Calculated properties

We ran r²SCAN+rVV10 on the ligand transfer F* + Ga(NMe2)3 → NMe2* + GaF(NMe2)2, which hands NMe2 to a top Si atom (originally bonded to 3 O and 1 F) on amorphous SiO2 with 4.1 F per nm² (1.45 nm² cell) (remark: this method missed its lab check on barriers; a lower path may exist; one patch of a glass that a learned potential made; the saddle may be that of another motion; the surface is metastable, as it has a lower form) and found that its energy barrier from the adsorbed state is 0.66 eV, its E$_{TS}$ relative to the separated reactants is -0.23 eV and its reverse barrier (from the adsorbed state) is 1.00 eV.
When a defect pair of substitutional Al and substitutional Pt in silicon-I (most stable configuration of each charge state) is calculated with DD-r²SCAN, the relaxation volume of the defect with charge 0 is 3.2 Å³, the min. slope of formation energy vs. (001) biaxial tensile strain across orientational variants of the defect, charge 0 is -65 meV/%, the max. slope of formation energy vs. (001) biaxial tensile strain across orientational variants of the defect, charge 0 is -6 meV/%, the strain sensitivity of the defect formation energy under [110] uniaxial tensile stress, signed minimum over orientations (q = 0) is -84 meV/% and the dE_f/dε for uniaxial stress ∥ [110] (ε > 0 in tension, q = 0, max. over orientations) is 23 meV/%.
In the lab, TiN (Fm-3m) shows a work function of 4.7 eV. When cubic titanium nitride(153) [No. 225] (stepped surface vicinal to Ti-ended (111), unreconstructed, PBEsol ground-state edge termination at mid-range μ, 3-fold coordinated Ti as least-coordinated atom, 1 more N atom per period than bulk and terraces) is calculated with PBEsol (remark: not checked against measurements), the vacuum work function is 3.26 eV.
When an interstitial Mn atom in monoclinic InAl$_{7}$N$_{8}$ [No. 8] (ordered structure, atoms exchanged with the bulk elements) is calculated with rev-vdW-DF2 with HSE06 band edges (remark: a lower state may be missing; not checked against measurements), the formation energy with the Fermi level at midgap is 4.77 eV and the favored charge state for the Fermi level at the gap center is 2 e.
When a defect pair of Ga-site Ca and an interstitial H atom in alpha-gallium nitride (most stable configuration of each charge state) is calculated with HSEsol (remark: not checked against measurements), the trap level E$_{t}$ − E$_{v}$ (+/0) is 0.00 eV, the pressure coefficient of ε(+1/0) − E$_{V}$ is -5 meV/GPa and the pressure derivative of the (+1/0) level depth below the conduction-band minimum is 42 meV/GPa.
We ran HSE06-D3//r²SCAN+rVV10 on Ru(EtCp)2 adsorbed on hydroxylated monoclinic HfO2(001), with 7.6 bridging OH per nm² (molecular adsorption, coverage 0.95 nm⁻²) (remark: not checked against measurements) and found that its E$_{ads}$ (negative for stable adsorption) is -1.27 eV.
When rutile GeO$_{2}$ (P42/mnm) doped with Ce on 6.25% of the Ge sites (2.2×10²¹ cm⁻³) (q = 0 dopants in a periodic supercell, undoped-host r2SCAN lattice parameters, site symmetry D$_{2h}$, scalar-relativistic) is calculated with TASK on r²SCAN geometries (remark: not checked against measurements; another form is close in energy, and other methods may prefer it), the change in VBM energy due to doping, with the host atom cores as reference is 0.005 eV, the unfolded weight at the valence band edge E$_{v}$ is 94 %, the Ce character of the VBM is 0.1 %, the ΔE$_{C}$ on doping (host-core aligned) is 0.363 eV, the conduction-band-edge spectral weight after doping is 84 % and the Ce-projected weight of the conduction-band edge is 0.3 %.
We ran rev-vdW-DF2 on the reaction Rh(CH2CHCHCH2)(Cp)* + O* → Rh(CH2CHCHCH2)* + cyclo[CH(O)CHCHCHCH]* on Rh(111) precovered with 10.2 O per nm² (simulation cell of 1.57 nm² in the surface plane) (remark: this method missed its lab check on clean surfaces' barriers; an adsorbate's ring lies on the surface, and has nearly left its metal; the barrier may be too high, as the path starts above the reactants' lowest state; the barrier may be too low, as DFT didn't follow the whole path; DFT didn't follow the whole path) and found that its reaction barrier referenced to the separately adsorbed reactants is 1.81 eV.
When MoF$_{6}$* → MoF$_{5}$* + F* on Mo(110) already carrying 10.7 × 10¹⁴ O adatoms/cm² (simulation cell of 1.12 nm² in the surface plane) is calculated with harmonic transition-state theory on r²SCAN+rVV10//rev-vdW-DF2 (remark: the same calculation in rev-vdW-DF2 missed its lab check on clean surfaces' barriers; the layer rearranges into a higher form than its reference, and a lower one may exist; an adsorbed state may be short-lived; the layer has a lower arrangement that the search missed), the log10 k$_{fwd}$ (s⁻¹) at 200 °C is 9.8, the log10 k$_{fwd}$ (s⁻¹) at 300 °C is 10.3 and the log10 k$_{fwd}$ (s⁻¹) at 400 °C is 10.6.
When a C atom (bonded to 3 H and O) of intact adsorbed Hf(MeCp)2Me(OMe) on a-Al$_{2}$O$_{3}$ functionalized with OH at 7.2 groups/nm² (0.45 nm⁻² coverage) is calculated with r²SCAN+rVV10 (remark: one small patch, and a learned potential made the glass; the surface is metastable, as it has a lower form; a bond of the surface opens), the minimum bond distance r$_{min}$(C–H) is 1.09 Å, the C-H bond length (max) is 1.10 Å, the bond distance R(C–O) is 1.41 Å and the height along the surface normal, measured from the adsorbate-free slab's topmost heavy atom is 1.2 Å.
We ran HISS on an Al-vacancy defect near the interface of pseudomorphically strained Al$_{0.25}$Ga$_{0.75}$N on GaN(0001) (3.5 Å into the Al$_{0.25}$Ga$_{0.75}$N from interface 2, the N-face (000$\bar{1}$) of GaN against Al$_{0.25}$Ga$_{0.75}$N, site bonded to 4 N) (remark: one site in one model; the defect moves or rebonds away from this site; the same calculation in HSE06 missed its lab check) and found that its effective correlation energy U for defect charge q = +3 is 1.05 eV.
We ran harmonic transition-state theory on RPBE//rev-vdW-DF2 on the reaction Ru(EtCp)2* → Ru(EtCp)* + (EtCp)* on Al/Ru-terminated RuAl(110) (remark: the saddle is mainly another motion than the bond's breaking) and found that its log10 of the reverse rate coefficient in s⁻¹ per surface site at 300 °C, for unit coverages of the reacting species is -15.8 and its base-10 logarithm of the reactive sticking coefficient at 300 °C is -27.7.
When reacted HBr (split into Br (on Ti) and H (on O)) on chlorinated rutile TiO2(110), with 2.6 terminal Cl and 2.6 bridging Cl per nm² (0.87 nm⁻² coverage) is calculated with r²SCAN on r²SCAN+rVV10 geometries (remark: other products may be lower), the adsorption-induced vacuum level shift ΔE$_{vac}$ (relative to the surface without adsorbate) is -0.02 eV.
We ran G0W0@ωB97X-D3(BJ)//ωB97X-D3(BJ) on gaseous BH2(NiPr2) (name: (diisopropylamino)borane) and found that its binding energy of the occupied level numbered 1 from the HOMO, degenerate sets counted once is 9.4 eV, its binding energy of the occupied level numbered 2 from the HOMO, degenerate sets counted once is 11.3 eV, its binding energy of the occupied level numbered 3 from the HOMO, degenerate sets counted once is 11.8 eV, its binding energy of the occupied level numbered 4 from the HOMO, degenerate sets counted once is 12.2 eV, its binding energy of the occupied level numbered 5 from the HOMO, degenerate sets counted once is 13.0 eV and its binding energy of the occupied level numbered 6 from the HOMO, degenerate sets counted once is 13.4 eV.
We ran r²SCAN ΔSCF on r²SCAN+rVV10 geometries on a C atom (bonded to 3 H and S) of intact adsorbed MeSO3H on bare Co(0001) (coverage 1.19 per nm²) (remark: its lab check passed, but had no case like this; at best metastable, as a reacted form is lower) and found that its E$_{B}$(C 1s) (E$_{F}$ = 0, calibrated to one experimental line) is 285.54 eV.
When EtSH/TiC(100) (clean surface) (molecular adsorption, coverage 0.82 nm⁻²) is calculated with rev-vdW-DF2 (remark: at best metastable, as a reacted form is lower in r2SCAN+rVV10), the closest bonding distance of adsorbate S to surface Ti is 2.70 Å.
We ran HSE06-D3(BJ)//r²SCAN+rVV10 on the etch step H(g) → H (on the site's neighbour N), with the surface's Si-N parted (the first reaction of H• near the Si-N back bond of (*N)2SiF2; once the site has reacted with 1 HF) on amorphous Si3N4 with 4.3 F and 4.3 NH per nm² (near the site: one N that starts bonded to Si at 1.72, Si at 1.74 and Si at 1.77 Å, 1.16 nm² cell) (remark: one patch of a glass that a learned potential made; one site of one small amorphous model; the surface is metastable, as it has a lower form) and found that its calculated initial thin-slab band gap including surface states is 5.05 eV, its vacuum-aligned HOMO level of the starting slab is -6.97 eV, its vacuum-referenced lowest unoccupied eigenvalue of the slab prior to the step is -1.92 eV and its calculated band gap of the thin slab at the transition state, including surface states is 2.06 eV.
When the homogeneous gas-phase protolytic reaction between AlH(CH$_{3}$)(OH) and H$_{2}$O producing AlH(OH)$_{2}$ and CH$_{4}$ is calculated with ωB97X-D3(BJ), the entropy change of the reaction at 298 K and 1 bar is -18.5 J/(mol K) and the ΔZPE of reaction is 4.2 kJ mol⁻¹.
We ran LAK on r²SCAN geometries on an O atom (bonded to 2 In and 2 Zn; 3.87 Å from the defect) at two interstitial H from a split H2 (charge 0; as one H on metal and a hydroxyl; the metals nearest to either H are Zn at 1.7 Å, In at 2.1 Å, Zn at 2.5 Å, Zn at 2.5 Å and In at 2.7 Å) in amorphous InGaZnO$_{4}$ generated with a cooling rate of 270 K/ps (remark: such values missed their lab check; a learned potential made the glass) and found that its nuclear quadrupole coupling constant C_Q of ¹⁷O is 3.22 MHz.
When the reaction Ti(C6H6)2* → Ti(cyclo[CCHCHCHCHCH])(C6H6)* + H* on Si-terminated C54-TiSi2(111) precovered with 8.8 Cl per nm² (simulation cell of 1.82 nm² in the surface plane) is calculated with rev-vdW-DF2 (remark: this method missed its lab check on clean surfaces' barriers; the layer has a lower arrangement that the search missed; the barrier may be far too high, as the path may not begin at the reactant's lowest pose; the surface itself rearranges; the layer rearranges into a higher form than its reference, and a lower one may exist; may include a further rebuilding of the surface; only an estimate, as no saddle converged; it binds differently on the clean surface), the transition-state energy relative to that on the clean surface, both referenced to the gas phase is 0.16 eV.
When GeH$_{4}$ on a suspended single layer of WS$_{2}$ (molecular adsorption, coverage 0.72 nm⁻²) is calculated with HSE06-D3//r²SCAN+rVV10 (remark: not checked against measurements), the E$_{ads}$ (negative for stable adsorption) is -0.33 eV.
When adsorbed SiH$_{3}$Cl on the Ni-terminated δ-phase Ni$_{2}$Si(100) slab (lattice parameters b < a < c) with a preadsorbed CH$_{2}$CHCH$_{2}$ coverage of 2.9 nm⁻² (simulation cell of 1.05 nm² in the surface plane) is calculated with optB88-vdW//rev-vdW-DF2 (remark: the same calculation in rev-vdW-DF2 missed its lab check on clean surfaces; the layer rearranges into a higher form than its reference, and a lower one may exist; it may split as it lands), the adsorption energy relative to that on the clean surface (positive = destabilized) is 0.62 eV.
We ran HSE06 on r²SCAN geometries on an O atom (bonded to 1 In and 2 Ga at 1.88 to 2.14 Å) in amorphous indium gallium oxide with an atomic In:Ga ratio of 2:1 (quenched, defect-free, sample ID 7) (remark: such values missed their lab check; a learned potential made the glass) and found that its nuclear quadrupole coupling constant C_Q of ¹⁷O is 5.94 MHz.
We ran LAK on r²SCAN geometries on a Zn atom (bonded to 4 O; 3.88 Å from the defect) at an O vacancy (charge +2; the missing O was bonded to 2 Ga and 1 Zn; nearest metals Ga at 2.0 Å, Ga at 2.4 Å, Zn at 2.7 Å, Ga at 3.5 Å and Ga at 3.7 Å) in amorphous gallium zinc oxide with an atomic Ga:Zn ratio of 1:1 (remark: such values missed their lab check; a learned potential made the glass) and found that its zinc-67 quadrupolar coupling C_Q is 28.4 MHz.